Formula	Symmetry	Theory	Remark	Energy of formation [eV per atom]
Cu4Si	#87	LDA	-	-0.10
Zr2HfY4O12	#2	SevenNet-l3i5+D3(BJ) (machine-learned potential)	-	-3.60
Ni2Co3Fe2	#12	MACE-MPA-0 (machine-learned potential)	-	-0.01
V16ON	#65	r2SCAN+D3(BJ)	-	-0.48
AgPt4	#12	r2SCAN	-	0.01
NiCo6Ti5	#71	r2SCAN	-	-0.27
Pd5Rh	#65	PET-OMAD-S (machine-learned potential)	-	0.06
Zr4HfC4N	#139	r2SCAN	-	-1.28
Zn3Hg3SeS3Te2	#8	PBEsol	-	-0.34
Eu2O2S	P-3m1	HSE06	doubtful: it includes the strain energy of another functional's geometry	-2.70
Zr2ScP	#63	LDA	doubtful: it includes the strain energy of another functional's geometry	-0.86
Mn2Co2Ni5	C2/m	PBEsol	-	0.02